Computed values

HfI4 adsorbate on the (101) surface of α-cristobalite SiO2 with a single silanol coverage of 4.9 per nm², coverage 0.61 per nm², intact by RPBE-D3//r2SCAN+rVV10 (remark: the same calculation in r2SCAN+rVV10 missed its lab check) -> adsorbate binding energy Eb (more negative = stronger binding) -0.81 eV
TiCl4 adsorbed at the bare (-111) face of monoclinic HfO2, coverage 0.76 per nm², intact by rev-vdW-DF2//r2SCAN+rVV10 (remark: not checked against measurements) -> adsorbate binding energy Eb (more negative = stronger binding) -2.56 eV
Br2 adsorbed on H-terminated Si(111), with one H on each top Si atom, coverage 0.87 per nm², intact by rev-vdW-DF2//r2SCAN+rVV10 (remark: not checked against measurements; at best metastable, as a reacted form is lower in r2SCAN+rVV10) -> adsorbate binding energy Eb (more negative = stronger binding) -0.34 eV
AlCl3/a-Al2O3 with 7.2 surface OH groups per nm², coverage 0.90 per nm², intact by ωB97M-V//r2SCAN+rVV10 (remark: not checked against measurements; one small patch, and a learned potential made the glass; counts from the monomer, though the vapour can be largely dimers; the surface is metastable, as it has a lower form; a bond of the surface opens) -> adsorbate binding energy Eb (more negative = stronger binding) -2.80 eV